First-principles data

| Formula | Space group | Case | Theory | Remark | E − E_hcp [meV per atom] |
|---|---|---|---|---|---|
| hcp Cu | P6_3/mmc | P-3m1 symmetry prior to optimization | LDA | doubtful: it includes the strain energy of another functional's geometry | 0.070 |
| Cd | R-3m | - | LDA | doubtful: it includes the strain energy of another functional's geometry | 18.54 |
| face-centered cubic Co | - | - | SevenNet-l3i5 (machine-learned potential) | - | 4.26 |
| bcc Pd | - | - | GGA-PBEsol | doubtful: it includes the strain energy of another functional's geometry | 23.14 |
| bcc Sc | - | - | SCAN | doubtful: it includes the strain energy of another functional's geometry | 91.26 |